DFT results

compound; symmetry; system; method; remark; surface energy per unit area [J/m²]; experiment
D022 Al3V; I4/mmm; (100) slab, 3.8 Å thick film; DFT-r2SCAN; -; 2.1; -
Si2CGe; P3m1; (11-20) slab, 8.7 Å thick film; PET-MAD-S 1.6 (machine-learned potential); -; 0.5; -
Ga3PBi2; Imm2; (100) slab, 6.4 Å thick film; DFT-PBEsol; -; 0.5; -
Ru2PtNi; P3m1; (11-20) surface, 6.7 Å film; DFT-PBEsol; -; 3.0; -
MoGe2; Pnma; (100) slab, 9.5 Å thick film; optB86b-vdW; doubtful: it includes the strain energy of another functional's geometry; 2.1; -
wurtzite ZnTe; P6_3mc; (11-20) slab, 4.4 Å thick film; DFT-PBE; -; 0.2; ZnTe (F-43m): surface energy 0.56 J/m² ((110) face, fracture energy, fracture experiments)
Cd3Sc; P6_3/mmc; (0001) slab, 9.6 Å thick film; PET-OMat-S (machine-learned potential); -; 0.8; -
NbZr2C2N; P-3m1; (10-10) slab, 8.4 Å thick film; AM05; doubtful: it includes the strain energy of another functional's geometry; 3.6; -
CuCaP; P6_3/mmc; (11-20) slab, 4.0 Å thick film; DFT-PBEsol; -; 1.2; -
PtCoGeSi; P2_1; (100) slab, 14.4 Å thick film; DFT-PBEsol; doubtful: it includes the strain energy of another functional's geometry; 1.0; -
MgCa; Cmmm; (100) slab, 3.9 Å thick film; MACE-MPA-0 (machine-learned potential); -; 0.5; -
hcp Ni; P63/mmc; (0001) surface, 22.1 Å film; MACE-MPA-0 (machine-learned potential); -; 2.6; Ni (Fm-3m): mean surface energy 1.86 J/m²
Nb2TiN3; Cmcm; (010) slab, 22.9 Å thick film; DFT-r2SCAN; -; 2.2; -
PrSbTe; P4/nmm; (100) slab, 4.4 Å thick film; DFT-PBE; -; 0.4; -
HfGeN2O; Cc; (010) slab, 9.3 Å thick film; DFT-PBE; -; 1.3; -
ordered Sn0.5Si0.5O2; P-42_1m; (100) slab, 6.8 Å thick film; rigid-ion Morse (force field); -; 1.6; -
L10 NiCo; -; (110) slab, 6.9 Å thick film; DFT (LDA); -; 3.4; -
Co; Fm-3m; (110) surface, 10.0 Å film; EAM (force field); -; 2.6; Co (Fm-3m): mean surface energy 2.282 J/m² (high temperature, near melting point)
PtCo; C2/m; (001) slab, 8.8 Å thick film; DFT-PBEsol; -; 2.4; -
Cu; Fm-3m; (001) slab, 3.6 Å thick film; EAM (force field); -; 1.4; Cu (Fm-3m): mean surface energy 1.72 J/m² (solid at melting point)
rock-salt TiC; Fm-3m; (110) surface, 15.3 Å film; MEAM (force field); -; 3.7; TiC (Fm-3m): mean surface energy 1.19 J/m² (face)
Zn3SSe2; Cmc2_1; (100) slab, 5.9 Å thick film; DFT-r2SCAN; -; 0.4; -
B19 TiPt; Pmma; (100) surface, 6.9 Å film; WC; doubtful: it includes the strain energy of another functional's geometry; 2.1; -
monoclinic AlGaO3; -; (100) slab, 5.9 Å thick film; DFT-PBE; -; 0.6; -